Compound; Space group; Case; Method; Remark; Result
ordered Ge0.25Si0.75; P-4m2, #115; silver substitutional on silicon, an ordered alloy, on the 2g site with 2 Si + 2 Ge neighbours at a mean 2.38 Å, in the growth that favours it most, with chemical potentials relative to the elements of 0 eV for Ag and 0 eV for Si; r2SCAN with HSE06 band edges; "the defect may not keep this charge in a larger cell; not checked against measurements"; formation energy with Fermi level at valence band top (charge -2) 4.63 eV
zinc-blende BP; F-43m; interstitial Cl, in the growth that favours it most, with chemical potentials relative to the elements of -1.2 eV for Cl; r2SCAN with HSE06 band edges; "a lower state may be missing; not converged with the cell's size; not checked against measurements"; formation energy with Fermi level at valence band top (charge -1) 11.23 eV
rhombohedral lithium niobate; R3c, #161; nitrogen substitutional on oxygen, with the pure elements as reservoirs; DFT-HSE06; "an unsure finite-size correction; not checked against measurements"; formation energy with Fermi level at valence band top (charge +5) -6.45 eV
2H-tungsten diselenide; P6_3/mmc, #194; rhenium substitutional on tungsten, with chemical potentials relative to the elements of 0 eV for Re and 0 eV for W; r2SCAN+rVV10 with HSE06 band edges; not checked against measurements; "formation energy with Fermi level at valence band top (charge +1) 0.46 eV; formation energy with Fermi level at valence band top (charge 0) 1.55 eV; formation energy with Fermi level at valence band top (charge -1) 2.96 eV; formation energy with Fermi level in mid gap 1.22 eV"
α-gallium nitride; -; lithium substitutional on gallium, in the growth that favours it most, with chemical potentials relative to the elements of -0.55 eV for Li and -0.27 eV for Ga; r2SCAN with HSE06 band edges + a polaron self-interaction correction; not checked against measurements; formation energy with Fermi level at valence band top (charge -1) 5.08 eV
α-germanium; -; interstitial manganese, in the growth that favours it most, with chemical potentials relative to the elements of -0.45 eV for Mn; r2SCAN with HSE06 band edges; "an unsure finite-size correction; a lower state may be missing; not checked against measurements"; "formation energy with Fermi level at valence band top (charge +2) 1.81 eV; formation energy with Fermi level at valence band top (charge +1) 2.10 eV; formation energy with Fermi level at valence band top (charge 0) 2.81 eV; formation energy with Fermi level in mid gap 2.48 eV"
alpha-tin monoxide; -; interstitial copper, in the growth that favours it most, with chemical potentials relative to the elements of -0.03 eV for Cu; r2SCAN+rVV10 with HSE06 band edges; "an unsure finite-size correction; a lower state may be missing; not checked against measurements"; "formation energy with Fermi level at valence band top (charge +1) 1.63 eV; formation energy with Fermi level in mid gap 1.77 eV"
Pb2ZrTiO6 (PZT 50/50); R3m, #160; yttrium substitutional on lead, on the 3a site with 9 O neighbours at a mean 2.77 Å, in the growth that favours it most, with chemical potentials relative to the elements of -6.21 eV for Y and 0 eV for Pb; r2SCAN with HSE06 band edges; not checked against measurements; "formation energy with Fermi level at valence band top (charge +1) -1.30 eV; formation energy with Fermi level in mid gap 0.64 eV"